Computed values

According to PET-OMat-S (machine-learned potential), Pb2MgGeS4 in Pmm2, no. 25 has an atomic volume of 23.2 A^3/atom.